crystal & space group & system & functional & remark & ⁹¹Zr quadrupole coupling constant CQ [MHz] \\
\hline
monoclinic zirconium(IV) oxide & P21/c, no. 14 & Y substituting for Zr complexed with F substituting for O, charge -1, spin 1/2, on the O site with 3 Zr at a mean 2.09 Å, about C1 symmetry, nucleus: Zr with 7 O at 2.05 to 2.29 Å, 5.71 Å from the atom with the most spin & DD-PBE0 on HSE06 geometries & not checked against measurements & -24.9 \\